[DD-PBE0 on HSE06 geometries] baddeleyite (zirconia), Ga incorporated on the Zr sublattice (Ga(Zr)), charge +2, spin 3/2, about C1 symmetry, nucleus: Zr with 7 O at 2.02 to 2.29 Å, 2.29 Å from the atom with the most spin (remark: a lower, rearranged state exists; the isotropic part lacks core polarization): ⁹¹Zr dipolar hyperfine term T (A∥ = a_iso + 2T) = -0.30 MHz